First-principles data

Q: What does HSE06+D3 give for GaH4N in Amm2, no. 38?
A: The formation energy is -0.23 eV per atom.

Task: estimate the r²SCAN+rVV10, averaged at 300 K result for Hg3Se2Cl2 in I213, no. 199.
Answer: mean hole mass 2.02 mₑ

Task: estimate the r²SCAN+rVV10 with independent particles and HSE06's gap, at 589 nm result for Ga2MgS4 in R-3m, no. 166.
Answer: birefringence at 589 nm, if that lies below the direct gap 0.094 and refractive index at 589 nm, if that lies below the direct gap 2.41

Task: estimate the r²SCAN+rVV10 result for YCBr in C2/m, no. 12.
Answer: magnetic moment 0.00 μB per atom

Q: What does r2SCAN give for AgLaF4 in P21/m, no. 11?
A: The magnetic moment is 0.00 μB per atom.

Task: estimate the r²SCAN+rVV10 result for Hg2SrBa2 in I4/mmm, no. 139.
Answer: volume 38.5 Å³ per atom

Task: estimate the PBEsol, harmonic result for MgCaLi2Cl6 in C2/c, no. 15.
Answer: lowest optical phonon at Γ (negative if imaginary) by PBEsol 51 cm⁻¹, highest phonon at Γ without the LO shift by PBEsol 392 cm⁻¹, lowest phonon among the waves that double the cell (negative if imaginary) by PBEsol 29 cm⁻¹, most imaginary phonon (negative, or 0 if there is none) by PBEsol 0 cm⁻¹, top of the phonon spectrum by PBEsol 423 cm⁻¹ and mean phonon frequency by PBEsol 191 cm⁻¹

Task: estimate the HSE06 result for NiSi3P4 in P-43m, no. 215.
Answer: calculated band gap 1.05 eV

Q: What does PET-MAD, anharmonic (SCPH), static frequency at 300 K, on a structure that the potential relaxed and DFT didn't give for InCu3La2P4 in Pm, no. 6 (temperature: 300)?
A: The static frequency of the lowest optical mode at Γ at 300 K by SCPH in a learned potential is 41 cm⁻¹.

Q: What does r2SCAN give for Nb4FeSi in P4/mcc?
A: The magnetic moment is 0.00 μB per atom.

Q: What does r²SCAN+rVV10 give for BiCuK2 in Cmcm, no. 63?
A: The volume is 33.1 Å³ per atom.

Q: What does DD-r²SCANH with spin-orbit coupling give for RbBO2 in R-3c, no. 167?
A: The calculated band gap is 8.32 eV.